Task: estimate the DFT-r2SCAN result for a Zn atom (bonded to 4 O; 3.52 Å from the defect) at interstitial H (charge -1; as H on metal; nearest metals Ga at 1.6 Å, In at 2.1 Å, Zn at 2.6 Å, Zn at 3.2 Å and Zn at 3.3 Å) in amorphous InGaZnO4 cooled from the melt at 3 K/ps (remark: such values missed their lab check; a learned potential made the glass; usually not the lowest form at this charge; includes a lasting rearrangement of the glass).
Answer: QCC C_Q for Zn-67 -22.1 MHz and EFG asymmetry parameter η 0.44